[r2SCAN] Na2SbSO4F3 in Cmce: gap slope with pressure = 44.0 meV/GPa, calculated gap slope with log volume = -1.59 eV, calculated least direct gap slope with log volume = -1.22 eV, hydrostatic bulk modulus = 36.1 GPa
[r2SCAN] CaO2 in C2/c: gap slope with pressure = 25.0 meV/GPa, calculated gap slope with log volume = -2.47 eV, calculated least direct gap slope with log volume = -3.61 eV, hydrostatic bulk modulus = 98.7 GPa